{"compound": "rhombohedral AlPt₃Zr₂", "space_group": "R3̄m", "method": "rMS-RPBEl", "formation energy [eV atom⁻¹]": -1.07}
{"compound": "orthorhombic Au₂NaKSe₂", "space_group": "Amm2", "method": "r2SCAN meta-GGA", "formation energy [eV atom⁻¹]": -0.77}
{"compound": "orthorhombic Sn₂ZnO₅", "space_group": "Cmcm", "method": "SevenNet-l3i5 (machine-learned potential)", "formation energy [eV atom⁻¹]": -1.53}
{"compound": "cubic Zn₂AgLa", "space_group": "F4̄3m", "method": "MACE-MPA-0 (machine-learned potential)", "formation energy [eV atom⁻¹]": -0.25}
{"compound": "rhombohedral ordered Mg₀.₅Cd₀.₅O", "space_group": "R3̄m", "method": "DFT-LDA", "remark": "doubtful: it includes the strain energy of another functional's geometry", "formation energy [eV atom⁻¹]": -2.10}
{"compound": "β-V₂N", "method": "PET-OMat-S (machine-learned potential)", "formation energy [eV atom⁻¹]": -1.01, "experiment": "formation enthalpy = -264.5 kJ/mol (298 K)"}
{"compound": "triclinic Sn₃As₂Se₅S", "space_group": "P1", "method": "HSE06 hybrid DFT", "formation energy [eV atom⁻¹]": -0.23}
{"compound": "monoclinic SnAg₂BeTe₂Se₂", "space_group": "C2", "method": "SOGGA", "formation energy [eV atom⁻¹]": -0.20}
{"compound": "monoclinic In₃AlNP₂As", "space_group": "Pm", "method": "SOGGA11", "formation energy [eV atom⁻¹]": -0.13}
{"compound": "monoclinic NaSbS₂", "space_group": "Pm", "method": "WC", "formation energy [eV atom⁻¹]": -0.72}
{"compound": "rhombohedral PtTa₄", "space_group": "R3̄m", "method": "HSE06 hybrid DFT", "formation energy [eV atom⁻¹]": -0.22}
{"compound": "cubic Ba₂PSbO₆", "space_group": "Fm3̄m", "method": "SevenNet-l3i5+D3(BJ) (machine-learned potential)", "formation energy [eV atom⁻¹]": -2.19}
{"compound": "orthorhombic IrNbTi₂", "space_group": "Ama2", "method": "HSE06 hybrid DFT", "formation energy [eV atom⁻¹]": -0.62}
{"compound": "cubic Mn₄TiNb", "space_group": "F4̄3m", "method": "DFT (PBEsol)", "formation energy [eV atom⁻¹]": -0.25}
{"compound": "TaPt", "space_group": "P4/nmm", "method": "MS-PBEl", "formation energy [eV atom⁻¹]": -0.65}
{"compound": "monoclinic Zn₃PbTeSeS₂", "space_group": "Pm", "method": "r2SCAN meta-GGA", "formation energy [eV atom⁻¹]": -0.65}